PET-MAD-S 1.6 (machine-learned potential) run on indium monobismuthide (No. 129), under biaxial strain of +2.4% in the (110) plane (remark: doubtful: it relaxed to a cell whose proportions differ from the given one's by over 8%) finished: energy relative to the unstrained cell = 2.952 meV/atom, mean in-plane stress, positive in tension = 0.626 GPa
r²SCAN run on KNiO₆I (No. 149), +1.2% [0001] uniaxial strain finished: median energy of the optical transitions = 4.028 eV, energy relative to the unstrained cell = 0.151 meV/atom, uniaxial stress, positive in tension = 0.648 GPa
r²SCAN run on NbCo2Al5 (I4/mmm) finished: density of states within about 0.2 eV of the Fermi level = 0.137 states/eV per atom
PET-OMat-S (machine-learned potential) run on Hf₃Pt₄Ge₄ (No. 71) finished: formation energy = -0.71 eV/atom